{"compound": "amorphous InGaZnO4 of low density (5.53 g/cm³)", "system": "O atom (bonded to 1 In, 1 Ga and 1 Zn; 3.49 Å from the defect) at an O vacancy (charge 0; the missing O was bonded to 2 In and 1 Ga; nearest metals In at 1.9 Å, In at 2.0 Å, Ga at 2.9 Å, Zn at 3.9 Å and Zn at 4.0 Å)", "method": "r²SCAN", "remark": "such values missed their lab check; a learned potential made the glass", "nuclear quadrupole coupling constant C_Q of ¹⁷O [MHz]": 5.29, "electric-field-gradient (EFG) asymmetry η": 0.41}